DFT results

adsorbed CH3F on Mo(111) by rev-vdW-DF2 => ZPE change on adsorption 0.02 eV, net adsorbate charge (Bader partitioning of the electron density) -0.05 e, work function change upon adsorption at one adsorbate per 1.2 nm² -0.51 eV, harmonic ν_max of the adsorbate 3071 cm^-1